| formula | space group | case | method | remark | ΔHf [eV/atom] |
|---|---|---|---|---|---|
| Bi₂Sb₂S₃Se₃ | No. 26 | isolated sheet, 1 monolayer | r2SCAN+D3(BJ)+SOC | - | -0.20 |
| IrAlF₆ | No. 148 | - | r2SCAN+rVV10 | - | -2.69 |
| RbLiZnTeS | C2221 | - | DFT-HSE06 | - | -1.10 |
| Ta₅V₂C₇ | No. 166 | - | MACE-MPA-0 (machine-learned potential) | - | -0.57 |
| SnSi | No. 4 | - | DFT-r2SCAN | doubtful: it includes the strain energy of another functional's geometry | 0.33 |
| La₃Ni₂Ge₂ | No. 71 | - | SevenNet-l3i5 (machine-learned potential) | - | -0.68 |
| Sc4CSeS2 | I4/mmm | - | PET-OMat-S (machine-learned potential) | - | -1.49 |
| Ta7Se12 | C2/m | sheet, 1 layer | HSE06+D3(BJ) | doubtful: it includes the strain energy of another functional's geometry | -0.84 |
| In₄GaP₅ | No. 119 | - | DFT-PBEsol | - | -0.23 |
| Sb₂OSSe | No. 12 | - | rVV10 | - | -0.68 |
| Mg₃Pd₂In | No. 123 | - | r2SCAN+SOC | - | -0.55 |
| Co₈NiPt₂ | No. 8 | - | SOGGA | doubtful: it includes the strain energy of another functional's geometry | -0.01 |